{"formula": "SnGeSeTe", "sg": "Pm", "case": "2D slab, number of layers: 3", "xc": "HSE06@PBE", "remark": "doubtful", "electron affinity χ [eV]": 3.20}